Calculated properties

free pair of neutral magnesium and ruthenium atoms, lowest electronic state found, spin-unrestricted
functional: scalar-relativistic r2SCAN
twice the total spin projection (2S_z) at 1.3 Å: 0.00
twice the total spin projection (2S_z) at 1.4 Å: 2
twice the total spin projection (2S_z) at 1.5 Å: 2
twice the total spin projection (2S_z) at 1.6 Å: 2
twice the total spin projection (2S_z) at 1.8 Å: 2
twice the total spin projection (2S_z) at 2 Å: 2

amorphous oxide of In and Zn in the atomic ratio 1:3, O atom (bonded to 4 Zn; 3.46 Å from the defect) at an O vacancy (charge +2; the missing O was bonded to 1 In and 3 Zn; nearest metals Zn at 1.7 Å, In at 2.0 Å, Zn at 2.6 Å, Zn at 3.1 Å and Zn at 3.2 Å)
functional: HSE06 on r2SCAN geometries
remark: such values missed their lab check; a learned potential made the glass
nuclear quadrupole coupling constant C_Q of ¹⁷O: 1.64 MHz

Si, Zn–Na complex (Zn$_{\mathrm{Si}}$–Na$_{\mathrm{i}}$), in its lowest form at each charge
functional: r²SCAN
relaxation volume for q = -1, E$_F$ at the VBM: 15.5 Å3
V$_{rel}$ (q = -1, E$_F$ = CBM): 18.3 Å3
sensitivity of the defect formation energy to biaxial tensile strain in the (001) plane, charge state -1, electron chemical potential at the VBM: -118 meV/%
strain sensitivity of the defect formation energy under [110] uniaxial tensile stress, signed minimum over orientations (q = -1, Fermi level at VBM): -57 meV/%
formation energy change per unit tensile strain under [110] uniaxial stress, highest value over orientations, q = -1, E$_F$ at the valence band maximum: -54 meV/%

the aqueous cleavage of the Ge-O bond of GeCl(OH)2-OGeH3 (a cluster model of GeO2) by H3PO4, 3 further explicit waters, etchant at 1 mol/L, associative path
functional: ωB97M-V/SMD//B3LYP-D4
remark: this method missed its lab check; in ωB97M-V/SMD it lies below a neighboring minimum, so is no barrier from that side
ΔG‡ for Ge-O bond cleavage via TS3 measured from the separated reactants at 25 °C: 29.1 kJ/mol